First-principles data

1. insertion channel of the gas-phase SiHCl + GeCl4 reaction leading to GeCl3SiHCl2: PBE0-D3(BJ)//ωB97X-D3(BJ) reaction enthalpy at 298 K -251.7 kJ/mol
2. single Pd adatom at an A step (with a square microfacet) of Zn(0001): transition-state theory on RPBE (remark: the same calculation in r2SCAN+rVV10 missed its lab check on barriers; the adatom is metastable, as it's lower once it enters or rearranges the surface; the prefactor is assumed, and may be tenfold off; only a scale, as the barrier is under 3 kT) rate per path of hopping along the step's foot (400 °C) 7.1e+11 s⁻¹
3. hydroxylated α-Al2O3(0001) slab bearing 15.3 bridging OH per square nanometer of surface, band of the O-H stretch of weakly hydrogen-bonded OH bonded to two Al (the lower in wavenumber of 2 such; one mode per cell) at the reacting site before the step O-H* + O-SiMe2(NMe2)* → (O)2SiMe2* + HNMe2 (earlier: SiMe2(NMe2)2 binds at O-H and loses NMe2 as HNMe2), in-plane cell area of 1.4 nm²: r²SCAN+rVV10 (remark: such values missed their lab check in r2SCAN+rVV10) harmonic wavenumber 3856 cm-1, harmonic wavenumber with D in place of H 2806 cm-1
4. amorphous In-Ga-Zn oxide (In:Ga:Zn = 5:1:6), Zn atom (neighbours O at 1.94, 2.00 and 2.01 Å; H at 1.66 Å; nearest metal Zn at 2.95 Å; 1.66 Å from the defect) at interstitial H (charge -1; as H on metal; nearest metals Zn at 1.7 Å, Zn at 1.8 Å, Zn at 2.9 Å, Zn at 2.9 Å and In at 3.1 Å): DFT (r2SCAN) (remark: such values missed their lab check; a learned potential made the glass; usually not the lowest form at this charge) quadrupole coupling C_Q of ⁶⁷Zn 9.4 MHz, field-gradient asymmetry η 0.39